compound, space group, case, functional, remark, result
Cu, Fm3̄m, "60° dislocations with b = 1/2⟨110⟩, b ∥ ⟨110⟩ with b = 1/2⟨110⟩, ξ ∥ ⟨110⟩, (111) glide plane, periodic array of dipoles with cores spaced 22 Å", DFT (PBEsol), not checked against measurements, (ΔV/V_bulk)_min of the atomic Voronoi cells at the core -2.9 %; max[(V_Voronoi − V_bulk)/V_bulk] over core atoms 5.9 %; edge-component core width (25%–75% of the slip) 10.4 angstrom
amorphous WO3 with 4.1 OH per nm² (a model of tungsten's native oxide), -, "reaction [C2H5O]* + MoO2Cl2 → Cl* + [C2H5O]MoO2Cl at a full inhibitor layer of ethanol (bound by EtOH + OH* → C2H5O* + H2O; 3.4 per nm²), less one molecule per cell,, 1.46 nm² cell", optB88-vdW//r²SCAN+rVV10, not checked against measurements; one patch of a glass that a learned potential made, "energy of the adsorbed products relative to the separated reactants -0.54 eV; reaction energy including product desorption, relative to the separated reactants 0.37 eV"
single Ru adatom on a coherently strained Ag bilayer on a substrate of W(110), -, -, RPBE, "not checked against measurements; a lower route may have been missed; a lower site may have been missed; the adatom is partly embedded, or the surface buckles under it; probably depends on the cell's size; the added element's arrangement is assumed", Ea for hopping along the fast-diffusion direction 0.323 eV; surface exchange barrier 0.468 eV
"slab model of the tetragonal Hf₀.₅Zr₀.₅O₂ (100) surface (P42/nmc, free-standing, 8 cation layers)", -, "hkl for a 3.6 × 3.6 × 5.2 Å cell, Hf/Zr planes alternating, 1 × (O → 2 F) per face per 37 Å²", one-shot HSE06 on r²SCAN+rVV10 orbitals and geometries, not checked against measurements; it may have no barrier to the lower form; only metastable, "γ_surf (mean of both faces, relative to the crystal and free HF and H2O at 0 K) 0.2 J/m^2; excess energy over the bulk monoclinic (P21/c) polymorph and free HF and H₂O molecules at 0 K 186.3 meV per cation"
"H–N bond cleavage in adsorbed NH on Rh(111), leaving H* and N*", -, -, harmonic transition-state theory on optB88-vdW//rev-vdW-DF2, the same calculation in rev-vdW-DF2 missed its lab check on barriers, log10 k_fwd (s⁻¹) at 200 °C 1.7; log10 k_fwd (s⁻¹) at 300 °C 3.8; log10 k_fwd (s⁻¹) at 400 °C 5.3; log10 of the reverse reaction rate per site in s⁻¹ at unit coverages and 300 °C 4.0
amorphous Ga-Zn oxide (Ga:Zn = 5:1), -, "Ga atom (neighbours O at 1.77, 1.89 and 1.90 Å; nearest metal Ga at 2.51 Å; 2.41 Å from the defect) at an O vacancy holding one H (charge 0; as H on metal; the missing O was bonded to 3 Ga; nearest metals Ga at 1.7 Å, Ga at 1.8 Å, Ga at 2.4 Å, Ga at 3.4 Å and Ga at 3.7 Å)", LAK on r²SCAN geometries, a learned potential made the glass; this form is never the stable one in HSE06, l = 0 component of the spin population in the atom's PAW augmentation sphere 0.032 electrons; p spin population ρp inside the atom's PAW sphere 0.080 electrons; d spin density integrated over the atom's PAW sphere 0.026 electrons
Zn-Si co-doped wurtzite AlN with 16.7% Zn and 16.7% Si on the cation sites, -, "(0001) film, -2% biaxial strain, one Al₃₂Zn₈Si₈N₄₈ SQS", DFT (PBEsol), not checked against measurements, "open-circuit LA velocity along c, vL^D 10.43 km/s"
cubic AlAs, -, "point defect V(Al), most stable geometry for each charge state", DD-r²SCAN, the same atoms are lower as another defect; the spin is unsure; not checked against measurements, "defect relaxation volume in charge state +1 at EF = E_VBM 4.9 Å³; relaxation volume of the defect with charge +1, electron chemical potential at the CBM 2.0 Å³; lower bound over defect orientations of the formation energy change per unit tensile biaxial strain in the (001) plane, charge +1, Fermi level at VBM -50 meV/%; maximum dE_f/dε over defect orientations for biaxial tensile strain in the (001) plane, q = +1, EF at the VBM -13 meV/%; dE_f/dε for uniaxial stress ∥ [110] (ε > 0 in tension, q = +1, EF = E_VBM, min. over orientations) -24 meV/%; max. dE_f/dε over orientations (uniaxial stress ∥ [110], tensile ε > 0, q = +1, EF = E_VBM) -6 meV/%"
alpha-Al2O3, R-3c, "vacancy of Al, net spin 1 μB at charge -2 and 0 μB at charge -3", HISS, "the carrier changes its orbital on the way; such barriers missed their lab check, and real ones can be far lower", Marcus activation energy for hole capture by the defect in charge state -3 0.09 eV
two-atom system of uncharged Na and Cu in free space, -, "lowest state identified, spin-unrestricted SCF", scalar-relativistic Hartree-Fock, unlike r2SCAN's, 2M_S at R = 0.9 Å 2
the gas-phase reaction Si(CH3)3(OC(CF3)(CHC(CF3)(O))) → Si(CH3)3(OC(CF3)(CHCO)) + CF3, -, -, r²SCAN-D4//PBE0-D3(BJ), not checked against measurements, molar reaction enthalpy at 298 K 310.5 kJ mol⁻¹
wurtzite GaN, P6₃mc, "point defect Ga(N), charge +3, spin 1/2, about Cs symmetry, nucleus: Ga with 3 N at 1.89 Å, 3.38 Å from the atom with the most spin", HSE06 hybrid DFT, this charge is never the stable one; the isotropic part lacks core polarization, smallest-magnitude principal value of the ⁶⁹Ga hyperfine tensor 22.3 MHz; ⁶⁹Ga principal hyperfine coupling constant (second largest in magnitude) 22.5 MHz; ⁶⁹Ga A-tensor eigenvalue of largest magnitude 40.4 MHz